Compound & Space group & Method & Remark & Result \\
\hline
NiAs-type ScTe & - & r²SCAN & - & middle principal plasma frequency normalised by the highest 0.73; solar absorption efficiency of a flat surface 58 %; visible light transmittance of a film 10 nm thick 62 %; plasmonic figure of merit −ε′/ε″ at 633 nm 0.00; reflectance at 633 nm 31 %; polarization contrast in reflectance at 633 nm 13 points \\
orthorhombic WP & - & r²SCAN & - & middle principal plasma frequency normalised by the highest 0.93; solar absorption efficiency of a flat surface 45 %; visible light transmittance of a film 200 nm thick 0.00 %; plasmonic figure of merit −ε′/ε″ at 555 nm 0.00; reflectance at 555 nm 53 %; polarization contrast in reflectance at 555 nm 4 points \\
Mn$_{12}$Ge$_{5}$ & R32 & r²SCAN & - & middle principal plasma frequency normalised by the highest 1; solar absorption efficiency of a flat surface 45 %; visible light transmittance of a film 10 nm thick 26 %; plasmonic figure of merit −ε′/ε″ at 633 nm 0.00; reflectance at 633 nm 53 %; polarization contrast in reflectance at 633 nm 4 points \\
TmCoGe$_{2}$ & Cmcm & r²SCAN & - & middle principal plasma frequency normalised by the highest 0.87; solar absorption efficiency of a flat surface 47 %; visible light transmittance of a film 10 nm thick 37 %; plasmonic figure of merit −ε′/ε″ at 633 nm 0.00; reflectance at 633 nm 42 %; polarization contrast in reflectance at 633 nm 12 points \\
LiMg3Hg & Cmcm & r²SCAN & - & middle principal plasma frequency normalised by the highest 0.97; solar absorption efficiency of a flat surface 29 %; visible light transmittance of a film 200 nm thick 0.00 %; plasmonic figure of merit −ε′/ε″ at 555 nm 0.77; reflectance at 555 nm 73 %; polarization contrast in reflectance at 555 nm 8 points \\
PaPt$_{2}$Al & Fm$\bar{3}$m & r²SCAN & - & middle principal plasma frequency normalised by the highest 1; solar absorption efficiency of a flat surface 38 %; visible light transmittance of a film 200 nm thick 0.00 %; plasmonic figure of merit −ε′/ε″ at 555 nm 0.17; reflectance at 555 nm 52 %; polarization contrast in reflectance at 555 nm 0 points \\
GeAs4Se4 & P-3m1 & r²SCAN+D4 & only rough, in a semimetal & middle principal plasma frequency normalised by the highest 1 \\
Hf$_{2}$InC MAX phase & - & r²SCAN+rVV10 & - & middle principal plasma frequency normalised by the highest 1; solar absorption efficiency of a flat surface 48 %; visible light transmittance of a film 200 nm thick 0.00 %; plasmonic figure of merit −ε′/ε″ at 555 nm 0.00; reflectance at 555 nm 48 %; polarization contrast in reflectance at 555 nm 3 points \\